{"compound": "BaGe3SiO9", "space_group": "#188", "method": "TASK", "theoretical TASK lowest direct band gap minus fundamental band gap [eV]": 0.12}